DFT results

At the vdW-DF level, IrTeBr in P3m1 shows a heat of formation of -0.27 eV per atom. At the PET-OMat-S (machine-learned potential) level, Lu<sub>2</sub>Co<sub>3</sub>NiSi<sub>4</sub> in Ibam (Ibam order with 50% unlike pairs) shows a heat of formation of -0.81 eV per atom. According to r2SCAN meta-GGA, Hf<sub>4</sub>ZnIn<sub>3</sub> in I4/mmm has a heat of formation of -0.22 eV per atom. At the DFT (PBEsol) level, Ga2Si2O7 in C2/m shows a heat of formation of -2.41 eV per atom. According to DFT (PBEsol), Ta<sub>4</sub>Cr<sub>2</sub>C<sub>3</sub> in P3m1 has a heat of formation of -0.42 eV per atom. At the r2SCAN meta-GGA level, Ti<sub>4</sub>AuAsO<sub>2</sub> in P-6m2 shows a heat of formation of -1.60 eV per atom. At the DFT (PBEsol) level, Hg<sub>2</sub>Zn<sub>4</sub>SSe<sub>5</sub> in Cm shows a heat of formation of -0.52 eV per atom. At the DFT (PBEsol) level, Sc<sub>2</sub>NiGaO<sub>6</sub> in R3 shows a heat of formation of -2.42 eV per atom. At the r2SCAN meta-GGA level, AuAg<sub>2</sub>In<sub>2</sub> in I4mm shows a heat of formation of -0.06 eV per atom. At the r2SCAN meta-GGA level, Rh2CoIn in I4/mmm (remark: doubtful: the cell isn't fully relaxed) shows a heat of formation of -0.17 eV per atom. At the BEEF-vdW level, WP in I4<sub>1</sub>/amd (remark: doubtful: it includes the strain energy of another functional's geometry) shows a heat of formation of 0.01 eV per atom. According to HSE06 hybrid DFT, alpha-PbO2-type TiO<sub>2</sub> has a heat of formation of -3.23 eV per atom. As measured, TiO2 (phase not stated) has a formation enthalpy of -939.7 kJ/mol (298.15 K). At the SevenNet-0 (machine-learned potential) level, RePt<sub>3</sub>S<sub>8</sub> in C2/m (remark: doubtful: it includes the strain energy of another functional's geometry) shows a heat of formation of -0.33 eV per atom. At the PET-OMat-S (machine-learned potential) level, Sn6P3Se4S2 in C2/m (remark: doubtful: it includes the strain energy of another functional's geometry) shows a heat of formation of -0.22 eV per atom. At the MACE-MPA-0 (machine-learned potential) level, KAsO3 in Immm shows a heat of formation of -1.54 eV per atom. According to r2SCAN+rVV10, Ag<sub>8</sub>Tl in I4/mmm has a heat of formation of 0.03 eV per atom. According to DFT (PBEsol), TaCu<sub>8</sub> in I4/mmm has a heat of formation of 0.12 eV per atom. According to HSE06 hybrid DFT, Mg2CoSn in P63/mmc (remark: doubtful: it includes the strain energy of another functional's geometry) has a heat of formation of 0.03 eV per atom. According to MACE-MPA-0 (machine-learned potential), FeCo2Ir2ZnGa2 in Imma has a heat of formation of -0.24 eV per atom. According to SOGGA11, LiCd<sub>3</sub>Ta<sub>2</sub>Pd<sub>18</sub> in I4mm (remark: doubtful: it includes the strain energy of another functional's geometry) has a heat of formation of -0.37 eV per atom. According to WC, Zr<sub>4</sub>AlSiC<sub>2</sub> in P-6m2 has a heat of formation of -0.80 eV per atom. At the MACE-MPA-0 (machine-learned potential) level, MgTiPt<sub>4</sub>Ga<sub>2</sub> in Amm2 shows a heat of formation of -0.77 eV per atom. At the r2SCAN-L level, Hf<sub>3</sub>Cu<sub>4</sub>SiGe in P-6 (remark: doubtful: it includes the strain energy of another functional's geometry) shows a heat of formation of -0.44 eV per atom. According to DFT (PBEsol), Mg<sub>2</sub>TaPt<sub>4</sub>Si<sub>3</sub> in P-4m2 has a heat of formation of -0.64 eV per atom.